Computed values

pyrochroite H₂MnO₂, 2D form, 2 monolayers
functional: rev-vdW-DF2
remark: not the ground state
ionisation energy: 2.12 eV

InGaAlP₃ (P3m1), (112̄0) surface plane, 7.9 Å thick film
functional: DFT (r2SCAN)
ionisation energy: 5.73 eV

Ge2Si (Pmn21), (100) surface, 7.8 Å film, hydrogen-capped
functional: SCAN
ionisation energy: 4.71 eV

ordered GaTe₀.₇₅S₀.₂₅, 2D form
functional: vdW-DF-cx
remark: doubtful
ionisation energy: 5.52 eV